Simulation summary

crystal & space group & case & method & remark & substitution energy [eV] \\
\hline
Nb3WSi2C6 & P3m1, No. 156 & Hf replacing Nb (Hf_Nb) (site 1 of 3), 1 in 9 & HSE06 hybrid DFT & doubtful: it includes the strain energy of another functional's geometry & -0.53 \\
Co7Cu & Fm-3m, No. 225 & Zn replacing Cu (Zn_Cu), 1 in 4 & DFT (PBEsol) & - & -0.16 \\
Ra2CdBi2 & C2/c & In substituting for Cd, 1 in 6 & PET-MAD-S 1.6 (machine-learned potential) & - & 0.31 \\
MgWPt2 & P4/mmm, No. 123 & Pb replacing Mg (Pb_Mg), 1 in 8 & DFT (PBEsol) & doubtful & 1.90 \\
lithium niobate-type ZnGeO3 & - & Nb replacing Ge (Nb_Ge), 1 in 8 & r2SCAN meta-GGA & - & -2.20 \\
BaGa2Se4 & Cccm, No. 66 & I replacing Se (I_Se) (site 1 of 2), 1 in 16 & HSE06 hybrid DFT & doubtful: it includes the strain energy of another functional's geometry & 1.88 \\
Ba2Pt3PdGa4 & C222 & Li substituting for Ga (site 2 of 3), 1 in 12 & PET-OMAD-S (machine-learned potential) & - & 0.34 \\
Pd4Ga3Ge & R3, No. 146 & Pb replacing Ga (Pb_Ga), 1 in 12 & HSE06 hybrid DFT & doubtful: it includes the strain energy of another functional's geometry & 1.70 \\
Sc6Ge2PS3 & P-1 & Se substituting for S (site 1 of 2), 1 in 9 & DFT (PBEsol) & - & 0.56 \\
K3H2F & I4/mmm, No. 139 & O replacing F (O_F), 1 in 9 & SevenNet-l3i5+D3(BJ) (machine-learned potential) & - & 3.42 \\
C15 NbCr2 & Fd-3m, No. 227 & As replacing Cr (As_Cr), 1 in 16 & r2SCAN meta-GGA & - & -1.71 \\
TaSi2 & P3212 & Mg substituting for Ta, 1 in 9 & r2SCAN+rVV10 & - & 2.82 \\
Ba2Sc2O5 & Pbam, No. 55 & P replacing O (P_O) (site 2 of 3), 1 in 20 & r2SCAN meta-GGA & - & 6.52 \\
Ba2CuZn3Sn4 & C222, No. 21 & Al replacing Sn (Al_Sn) (site 1 of 3), 1 in 12 & DFT (PBEsol) & doubtful & 0.38 \\
stannite Cu2HgGeS4 & I-42m, No. 121 & P replacing Hg (P_Hg), 1 in 4 & TM & doubtful: it includes the strain energy of another functional's geometry & 1.81 \\
Pt2S2SeTe & Cm, No. 8 & Bi replacing Pt (Bi_Pt) (next to 1 S, 2 Se and 3 Te), 1 in 12 & optB88-vdW & doubtful: it includes the strain energy of another functional's geometry & 1.31 \\
Pt3Bi2Se2 & I213, No. 199 & Pd replacing Pt (Pd_Pt), 1 in 12 & AM05 & doubtful: it includes the strain energy of another functional's geometry & -0.41 \\
Cu2ZnSnS4 & I-42m, No. 121 & Cr replacing Zn (Cr_Zn), 1 in 5 & HSE06 hybrid DFT & doubtful: it includes the strain energy of another functional's geometry & 0.46 \\
Zr2IrCo & P4/mmm, No. 123 & Nb replacing Zr (Nb_Zr), 1 in 16 & DFT (PBEsol) & not the ground state & 0.95 \\
CsRbTl2I4 & P2/m, No. 10 & In replacing Tl (In_Tl) (site 1 of 2), 1 in 8 & r2SCAN+rVV10 & - & 0.52 \\
CdZn5S2Se4 & P1, No. 1 & As replacing Se (As_Se) (site 2 of 4), 1 in 8 & HSE06 hybrid DFT & doubtful: it includes the strain energy of another functional's geometry & 2.42 \\
Zr4Co7Ge6 & Im-3m, No. 229 & Ni replacing Ge (Ni_Ge), 1 in 12 & DFT-LDA & doubtful: it includes the strain energy of another functional's geometry & 1.62 \\
CoAgCu5 & P1 & Fe substituting for Cu (next to 1 Ag, 1 Co and 10 Cu), 1 in 20 & SevenNet-0 (machine-learned potential) & - & 0.38 \\
Ba2Au4Ga3Sb & P-4m2, No. 115 & Sn replacing Sb (Sn_Sb), 1 in 4 & DFT (PBEsol) & - & -0.11 \\
Ag2CdSiS3Se & Cm, No. 8 & Sb replacing Se (Sb_Se), 1 in 4 & DFT-LDA & doubtful: it includes the strain energy of another functional's geometry & 1.67 \\
SrMg2Sn2 & Cmme, No. 67 & Pb replacing Sn (Pb_Sn) (4-fold site), 1 in 12 & vdW-DF2 & doubtful: it includes the strain energy of another functional's geometry & 0.15 \\
Ta4Nb3V & P4/mmm & Pb substituting for Nb (14-fold site), 1 in 12 & r2SCAN meta-GGA & - & 0.47 \\
ordered Ge0.125Si0.875 & P-4m2, No. 115 & Co replacing Si (Co_Si) (site 3 of 4), 1 in 28 & DFT-LDA & doubtful: it includes the strain energy of another functional's geometry & 1.45 \\
Cd3Zn3Se2Te4 & P3m1 & Mn substituting for Zn (site 2 of 3), 1 in 9 & HSE06 hybrid DFT & - & -0.22 \\
L12 TaCo3 & - & Ga replacing Ta (Ga_Ta), 1 in 8 & rVV10 & - & 1.23 \\
Sn2Mo2S7Te & Cm, No. 8 & Ta replacing Mo (Ta_Mo), 1 in 6 & r2SCAN+D3(BJ) & doubtful: it includes the strain energy of another functional's geometry & -1.25 \\
Mg4LaZn8 & C2/m, No. 12 & Cd replacing Mg (Cd_Mg), 1 in 8 & PET-OMat-S (machine-learned potential) & - & 0.05 \\